Computed values

With the study of adsorption in HSE06 (starting from r²SCAN's structures), we obtain for the (11-20) surface of ZnAlSbTe (R3m) (slab: large) an E_ads of NH3 (HSE06) of -1.40 eV.